A surface O atom (bonded to 3 Al; accepting an H bond from O; 2.9 Å below the adsorbate-free surface's top heavy atom) beside reacted PCl3 (split into Cl2P (on O) and HCl (with H from the slab, with no bond to the surface)) on Al$_2$O$_3$ (amorphous, 7.2 surface OH per nm²) (adsorbed at a surface density of 0.90 × 10¹⁴ per cm²) was studied in r2SCAN+rVV10 (remark: one small patch, and a learned potential made the glass; the surface is metastable, as it has a lower form; other products may be lower), where its distance from O to its nearest bonded Al neighbour equals 1.79 Å, its maximum O–Al bond length equals 1.92 Å and its length of the hydrogen bond accepted from oxygen, measured between H and the acceptor equals 1.67 Å.